## SrInAs (P3m1)
WC results
atomic volume: 29.4 Å^3/atom